With r2SCAN molecular dynamics, we obtain for the recoil ejection of Cl from the surface of dimerized Si(100) (2×1) carrying 1.7 Cl atoms/nm² on former H sites of an adlayer of one H per dimer atom (kick along the outward normal to the Cl atom, which has 1 Cl-Si bond to the surface and is outermost, 1.18 nm² cell at 0 K, one trajectory after a recoil of 5.013 eV) an increase in potential energy at t = 10.18 fs of 0.89 eV, an increase in potential energy at t = 22.52 fs of 2.06 eV, an increase in potential energy at t = 35.72 fs of 2.95 eV, an increase in potential energy at t = 55.52 fs of 3.76 eV and an increase in potential energy at t = 77.52 fs of 4.05 eV.
With r2SCAN molecular dynamics, we obtain for one impact of a neutral 15 eV He atom on adsorbate-free W(100) (incident along the normal, on a line that passes 1.65 Å from W at the top and 1.80 Å from W at the top, slab at 0 K, depths below the host's highest atom, negative above it) (remark: one trajectory, not a mean) an increase in potential energy at t = 76.7 fs of 1.15 eV.